tetragonal indium(II) telluride (I4/mcm, tetragonal), Sc_In (4-fold site), 1 of 16 replaced by DFT (PBEsol) -> substitution energy E_sub -1.76 eV
trigonal In₂Ga₂P₃Sb (P3m1, trigonal), Si_P (site 1 of 3), 1 of 12 replaced by MACE-MPA-0 (machine-learned potential) -> substitution energy E_sub 1.25 eV
MgHg3S4 (P-43m), In substituting for Mg, 1 in 4 by optB88-vdW (remark: doubtful: it includes the strain energy of another functional's geometry) -> substitution energy E_sub 2.06 eV
β-carborundum, Pt_Si, 1 of 16 replaced by PET-OMat-S (machine-learned potential) -> substitution energy E_sub 4.71 eV
tetragonal ordered AlP₀.₅Sb₀.₅ (I4̄2d, tetragonal), As_Sb, 1 of 16 replaced by r²SCAN+rVV10 -> substitution energy E_sub -0.70 eV
monoclinic Se₂S (P2₁, monoclinic), As_Se (site 2 of 2), 1 of 24 replaced by HSE06+D3(BJ) (remark: doubtful: it includes the strain energy of another functional's geometry) -> substitution energy E_sub 0.69 eV
GaAlTeS (P3m1), Bi substituting for Te, 1 in 9 by r²SCAN+D3(BJ) -> substitution energy E_sub 1.60 eV
orthorhombic MgLa₂Ir₄Si₃ (C222, orthorhombic), Ni_Ir (site 2 of 3), 1 of 12 replaced by HSE06 hybrid DFT (remark: doubtful: it includes the strain energy of another functional's geometry) -> substitution energy E_sub 1.46 eV
NbFeB4 (P6/mmm), Ru substituting for Fe, 1 in 4 by MACE-MPA-0 (machine-learned potential) (remark: doubtful: it relaxed to a cell whose proportions differ from the given one's by over 8%) -> substitution energy E_sub 0.43 eV
c-boron nitride, In_B, 1 of 27 replaced by r2SCAN meta-GGA -> substitution energy E_sub 10.33 eV
X1-lanthanum monosilicate, B_Si, 1 of 4 replaced by r²SCAN+D3(BJ)-ATM -> substitution energy E_sub 4.03 eV
orthorhombic Ba₂AuCu₃As₄ (C222, orthorhombic), Sn_As (site 1 of 3), 1 of 12 replaced by r2SCAN meta-GGA -> substitution energy E_sub 0.49 eV
cubic Ba₂CoTaO₆ (Fm3̄m, cubic), W_Ta, 1 of 4 replaced by r2SCAN meta-GGA -> substitution energy E_sub 1.71 eV
hexagonal NbAu₂ (P6/mmm, hexagonal), Zn_Au, 1 of 18 replaced by r2SCAN meta-GGA -> substitution energy E_sub -0.05 eV
tetragonal dimagnesium titanate (P4₁22, tetragonal), Zr_Ti, 1 of 4 replaced by LAK (remark: doubtful: it includes the strain energy of another functional's geometry) -> substitution energy E_sub -0.32 eV
tetragonal K₂Sc₂As₂O (I4/mmm, tetragonal), Ba_K, 1 of 10 replaced by r²SCAN+D3(BJ) -> substitution energy E_sub -1.24 eV
6R-tantalum disulphide, In_Ta (site 1 of 2), 1 of 8 replaced by SevenNet-0 (machine-learned potential) (remark: doubtful: it includes the strain energy of another functional's geometry) -> substitution energy E_sub 2.54 eV
alpha-copper indium selenide, Pt_Cu, 1 of 8 replaced by HSE06 hybrid DFT (remark: doubtful: it includes the strain energy of another functional's geometry) -> substitution energy E_sub 1.88 eV
tetragonal Au₂ZnAt₄ (P4̄2m, tetragonal), Cu_Zn, 1 of 4 replaced by r2SCAN meta-GGA -> substitution energy E_sub 1.21 eV
HfZrSn (P31m), Nb substituting for Hf, 1 in 9 by SOGGA -> substitution energy E_sub 0.44 eV
stannite Cu₂HgSiTe₄ (I4̄2m, tetragonal), Au_Cu, 1 of 8 replaced by r²SCAN+D3(BJ) -> substitution energy E_sub 0.37 eV
monoclinic hafnium trisulphide (P2₁/m, monoclinic), Al_S (site 2 of 3), 1 of 24 replaced by rVV10 (remark: doubtful) -> substitution energy E_sub 0.31 eV
orthorhombic Na₂CdBr₄ (Cmmm, orthorhombic), Pb_Na, 1 of 8 replaced by DFT-LDA -> substitution energy E_sub 3.48 eV
monoclinic BaSn₃S₄ (Pm, monoclinic), In_Sn (site 3 of 3), 1 of 12 replaced by WC (remark: doubtful: it includes the strain energy of another functional's geometry) -> substitution energy E_sub 0.55 eV